Simulation summary

crystal & system & method & result \\
\hline
gas-phase ligand exchange Rh(hfac)(CO)2 + SiH(CH3)3 → RhH(CO)2 + Si(CH3)3(OC(CF3)(CHC(CF3)(O))) & hfac: hexafluoroacetylacetonate & ωB97X-D3(BJ) & d(Rh-O) for the reacting bond of reactant 1 2.05 angstrom; BO_Mayer(Rh–O) of the reacting bond in reactant 1 0.74; Hirshfeld atomic charge on rhodium in reactant 1 0.25 e; reacting Si-H bond distance in reactant 2 1.49 angstrom; Mayer's bond order for the reacting silicon-hydrogen bond in the second-listed reactant 0.94; Si Hirshfeld charge (reactant 2) 0.36 e \\
gas-phase protolysis Rh(hfac)(CO)2 + HN(CH3)2 → Rh(N(CH3)2)(CO)2 + Hhfac & Hhfac: hexafluoroacetylacetone (enol), hfac: hexafluoroacetylacetonate & ωB97X-D3(BJ) & d(Rh-O) for the reacting bond of reactant 1 2.05 angstrom; BO_Mayer(Rh–O) of the reacting bond in reactant 1 0.74; Hirshfeld atomic charge on rhodium in reactant 1 0.25 e; reacting H-N bond distance in reactant 2 1.01 angstrom; Mayer's bond order for the reacting hydrogen-nitrogen bond in the second-listed reactant 0.98 \\